Computed values

## reaction Ti(CH3)2Cp2* → Ti(CH2)(CH3)Cp2* + H* on Si-terminated C54-TiSi2(111) precovered with 8.8 Si per nm², 1.82 nm² cell
RPBE//rev-vdW-DF2 results
remark: a pose with a barely broken bond is lower; an adsorbed state may be short-lived; the search may have missed a lower arrangement of the layer; only an estimate, as no saddle converged; the reactant is unbound in this method, so this means little
activation barrier from the adsorbed reactant: 0.78 eV

## (CH₃)₃CNH₂* → CH₃C(CH₂)(CH₃)NH₂* + H* on ethylbenzene-precovered Mo(110) (1.7 molecules/nm²), 1.75 nm² cell, PhEt: ethylbenzene
optB88-vdW//rev-vdW-DF2 results
remark: the same calculation in rev-vdW-DF2 missed its lab check on clean surfaces' barriers; the layer rearranges into a higher form than its reference, and a lower one may exist; the search may have missed a lower arrangement of the layer
activation barrier from the adsorbed reactant: 1.00 eV

## CH₃CH(CH₃)OH* → CH₃C(CH₃)OH* + H* on ethylbenzene-precovered Ru(0001) (1.3 molecules/nm²), 1.59 nm² cell, PhEt: ethylbenzene
optB88-vdW//rev-vdW-DF2 results
remark: the same calculation in rev-vdW-DF2 missed its lab check on clean surfaces' barriers
activation barrier from the adsorbed reactant: 0.88 eV

## the reaction Ru(dmbd)(CO)3* → Ru(dmbd)(CO)2* + CO* on Al-terminated RuAl(100) precovered with 16.1 H per nm², 1.61 nm² cell, dmbd: 2,3-dimethylbutadiene
RPBE//rev-vdW-DF2 results
remark: the barrier may be too high, as the path starts above the reactants' lowest state; the saddle has no imaginary mode on a rigid slab
activation barrier from the adsorbed reactant: 0.77 eV
energy of the transition state relative to the gas-phase reactant: 0.55 eV
energy of the transition state less that on the clean surface, both relative to the gas: -0.55 eV

## elementary step Mo(PF₃)₆* → Mo(PF₃)₅* + PF₃* on the Si-terminated tetragonal MoSi₂(112) slab bearing 2.4 Cl per nm², 1.65 nm² cell
rev-vdW-DF2 results
remark: this method missed its lab check on clean surfaces' barriers
activation barrier from the adsorbed reactant: 1.57 eV
energy of the transition state relative to the gas-phase reactant: 0.97 eV
energy of the transition state less that on the clean surface, both relative to the gas: 0.14 eV

## CH₃CH₂CH(a) → CH₃CH₂C(a) + H(a) on the Ir(100) facet
optB88-vdW//rev-vdW-DF2 results
remark: the same calculation in rev-vdW-DF2 missed its lab check
activation barrier from the adsorbed reactant: 0.24 eV

## dissociation of adsorbed CoH(PF₃)₄ into adsorbed CoH(PF₃)₃ and PF₃ on Si-terminated CoSi₂(111) with 5.4 preadsorbed Cl atoms per nm², 1.49 nm² cell
rev-vdW-DF2 results
remark: this method missed its lab check on clean surfaces' barriers; the barrier may be too high, as the path starts above the reactants' lowest state; only an estimate, as no saddle converged
activation barrier from the adsorbed reactant: 2.06 eV
energy of the transition state relative to the gas-phase reactant: 1.31 eV
energy of the transition state less that on the clean surface, both relative to the gas: 0.22 eV

## CF₃(a) → CF₂(a) + F(a) on the Rh(100) facet
rev-vdW-DF2 results
remark: this method missed its lab check
activation barrier from the adsorbed reactant: 0.34 eV

## reaction NiCp(NO)* → Ni(Cp)* + NO* on Al/Ni-terminated NiAl(110) precovered with 2.1 CH3CH(CH2)CH3 per nm², 0.94 nm² cell
rev-vdW-DF2 results
remark: this method missed its lab check on clean surfaces' barriers
activation barrier from the adsorbed reactant: 0.82 eV
energy of the transition state relative to the gas-phase reactant: -1.49 eV
energy of the transition state less that on the clean surface, both relative to the gas: 0.02 eV

## the reaction CH3CCHCCH* → CH3CCHC* + CH* on Al-terminated Ni2Al3(10-11)
rev-vdW-DF2 results
remark: this method missed its lab check
activation barrier from the adsorbed reactant: 1.43 eV

## the reaction CHCCHCHCC* → CCHCHCC* + CH* on Al-terminated D023-ZrAl3(110)
rev-vdW-DF2 results
remark: this method missed its lab check
activation barrier from the adsorbed reactant: 1.09 eV

## reaction TiCpCl3* → Ti(cyclo[CCHCHCHCH])Cl3* + H* on Al-terminated Al3Ti(110) precovered with 7.1 CH3 per nm², 1.4 nm² cell
rev-vdW-DF2 results
remark: this method missed its lab check on clean surfaces' barriers; an adsorbed state may be short-lived; the layer has a lower arrangement that the search missed; the search may have missed a lower arrangement of the layer; the layer is metastable
activation barrier from the adsorbed reactant: 2.11 eV

## reaction Ni(CH2CHCH2)(Cp)* → Ni(CH2CHCH2)* + (Cp)* on Ni-terminated δ-Ni2Si(100) (axes b < a < c) precovered with 2.9 N(CH3)2 per nm², 1.05 nm² cell
r2SCAN+rVV10//rev-vdW-DF2 results
remark: the same calculation in rev-vdW-DF2 missed its lab check on clean surfaces' barriers; the layer rearranges into a higher form than its reference, and a lower one may exist; an adsorbate's ring lies on the surface, and has nearly left its metal; the barrier may be too high, as the path starts above the reactants' lowest state
activation barrier from the adsorbed reactant: 1.02 eV

## reaction Ni(iPr-dad)2* → Ni(iPr-dad)* + iPr-dad* on Ni/Si-terminated NiSi(111) precovered with 0.6 iPr-dad per nm², 1.54 nm² cell, iPr-dad: 1,4-diisopropyl-1,4-diazabutadiene
optB88-vdW//rev-vdW-DF2 results
remark: the same calculation in rev-vdW-DF2 missed its lab check on clean surfaces' barriers; the layer rearranges into a higher form than its reference, and a lower one may exist; DFT didn't follow the whole path
activation barrier from the adsorbed reactant: 0.56 eV

## decomposition of Al(C₂H₅)₃* to Al(C₂H₅)₂* + C₂H₅* on Br-covered Al/Sc-terminated Al₃Sc(111) at 6.9 Br/nm², 1.16 nm² cell
RPBE//rev-vdW-DF2 results
remark: the reactant is unbound in this method, so this means little
activation barrier from the adsorbed reactant: 1.13 eV

## the reaction SiH2I2* → SiH2I* + I* on Si-terminated Mo3Si(110) precovered with 5.9 I per nm², 1.35 nm² cell
RPBE//rev-vdW-DF2 results
remark: only an estimate, as no saddle converged; the reactant is unbound in this method, so this means little
activation barrier from the adsorbed reactant: 2.67 eV

## dissociation of SiN(C(CH₃)(NCH₃))(CH₃)* into Me-amd* and Si* on the Co(0001) surface, Me-amd: N,N'-dimethylacetamidinate
r2SCAN+rVV10//rev-vdW-DF2 results
remark: the same calculation in rev-vdW-DF2 missed its lab check
activation barrier from the adsorbed reactant: 0.56 eV

## reaction Sc(N(CH3)2)* → Sc* + N(CH3)2* on Sc/Si-terminated ScSi(010) (axes c < a < b)
r2SCAN+rVV10//rev-vdW-DF2 results
remark: the same calculation in rev-vdW-DF2 missed its lab check; only an estimate, as no saddle converged
activation barrier from the adsorbed reactant: 1.15 eV